compound, space group, theory, calculated band gap [eV]
Sr8N4O, F-43m, mBEEF, 0.73